Au-In-Ga compound Au2InGa2 in P-3m1 | r2SCAN+rVV10 | volume 20.2 Å³ per atom